Computed values

compound, case, functional, remark, migration barrier into a neighboring Ti vacancy [eV]
K on Ti's site in amorphous Ti38B25N37, mean over sites, RPBE on r2SCAN geometries, not checked against measurements; a learned potential made the glass; only 1 site gave a value; sites were chosen for an easy hop of the host's atom, 0.18